Within r²SCAN+rVV10, the ligand transfer F* + SnCl4 → Cl* + SnFCl3, which hands Cl to a top Hf atom (originally bonded to 5 F and 3 O) on fluorinated (-111)-oriented slab of monoclinic HfO2 with 18.3 × 10¹⁴ fluorine atoms per cm² (periodic surface cell, 1.31 nm² in area) (remark: not checked against measurements; the starting site has a lower form; the surface is metastable, as it has a lower form) is found to have an energy of the deepest well located, relative to the separated reactants of -0.76 eV and an energy change from the most tightly bound state found to the separated products of 1.51 eV.
Within ωB97M-V//r²SCAN+rVV10, the ligand transfer F* + SiCl3(CH3) → Cl* + SiFCl2(CH3), which hands Cl to a top Al atom (originally bonded to 2 O and 2 F) on fluorinated α-Al2O3(0001) with 10.2×10¹⁴ F/cm² (periodic surface cell, 1.37 nm² in area) (remark: not checked against measurements; the starting site has a lower form) is found to have an energy of the deepest well located, relative to the separated reactants of -1.10 eV and an energy change from the most tightly bound state found to the separated products of 0.77 eV.
Within r²SCAN+rVV10, the ligand transfer F* + Sn(acac)2 → acac* + SnF(acac), which hands acac to the added Zn atom (originally bonded to 5 F) on ZnF2(110) surface with one added formula unit of ZnF2 (periodic surface cell, 1.65 nm² in area) (remark: not checked against measurements) is found to have an energy of the deepest well located, relative to the separated reactants of -3.08 eV and an energy change from the most tightly bound state found to the separated products of 1.92 eV.
Within HSE06-D3(BJ)//r²SCAN+rVV10, the ligand transfer F* + Zn(C2H5)2 → C2H5* + ZnF(C2H5), which hands C2H5 to a top Al atom (originally bonded to 5 F) on amorphous AlF3 (1.39 nm² cell) (remark: not checked against measurements; one site of one small amorphous model) is found to have an energy of the deepest well located, relative to the separated reactants of -1.43 eV and an energy change from the most tightly bound state found to the separated products of 2.07 eV.